## gaseous MoFCl2, name: dichlorofluoromolybdenum
ωB97M-V//ωB97X-D3(BJ) results
Mo 4d contribution to the orbital occupied by the extra electron at the optimized anion geometry: 66 %
Cl 3p contribution to the orbital occupied by the extra electron at the optimized anion geometry: 18 %
F 2p contribution to the orbital occupied by the extra electron at the optimized anion geometry: 7 %
Mo 5s contribution to the orbital occupied by the extra electron at the optimized anion geometry: 4 %
RMS radius of the excess-electron orbital in the relaxed anion: 1.6 Å

## gaseous MoCl(PMe3)2, name: chlorobis(trimethylphosphine)molybdenum
ωB97M-V//ωB97X-D3(BJ) results
Mo 4d contribution to the orbital occupied by the extra electron at the optimized anion geometry: 74 %
P 3p contribution to the orbital occupied by the extra electron at the optimized anion geometry: 8 %
C 2p contribution to the orbital occupied by the extra electron at the optimized anion geometry: 6 %
fraction of the relaxed anion's excess-electron orbital outside the occupied free-atom shells: 5 %
RMS radius of the excess-electron orbital in the relaxed anion: 1.8 Å

## gaseous Mo(O2CH)3, name: tris(formato)molybdenum
ωB97M-V//ωB97X-D3(BJ) results
Mo 4d contribution to the orbital occupied by the extra electron at the optimized anion geometry: 75 %
O 2p contribution to the orbital occupied by the extra electron at the optimized anion geometry: 14 %
Mo 5s contribution to the orbital occupied by the extra electron at the optimized anion geometry: 5 %
RMS radius of the excess-electron orbital in the relaxed anion: 1.5 Å

## gaseous MoHF5, name: pentafluorohydridomolybdenum
ωB97M-V//ωB97X-D3(BJ) results
Mo 4d contribution to the orbital occupied by the extra electron at the optimized anion geometry: 69 %
F 2p contribution to the orbital occupied by the extra electron at the optimized anion geometry: 26 %
fraction of the relaxed anion's excess-electron orbital outside the occupied free-atom shells: 6 %
RMS radius of the excess-electron orbital in the relaxed anion: 1.3 Å